Simulation summary

Compound, Space group, Case, Functional, Result
In₂SeS, P3m1, "2D form, layer count 3", PBE+D3, directionally averaged hole effective mass (harmonic mean) 2.034 mₑ
Mg₃Cd₃Te₅Se, Cm, -, r2SCAN+D4, average volume per atom 32.9 A^3/atom